Crystal	Method	Remark	log10 of the upper limit to the high-pressure-limit rate constant (s⁻¹) at 200 °C	log10 of the upper limit to the high-pressure-limit rate constant (s⁻¹) at 300 °C	log10 of the upper limit to the high-pressure-limit rate constant (s⁻¹) at 400 °C
gas-phase reaction Cu(OtBu) → Cu + OtBu	a collision-limit estimate on PBE0-D3(BJ)	not checked against measurements	-9.7	-5.1	-1.9
gas-phase reaction TeH(NMe2) → TeH + NMe2	a collision-limit estimate on ωB97M-V//PBE0-D3(BJ)	not checked against measurements; spin-orbit coupling is treated only roughly	0.4	3.4	5.5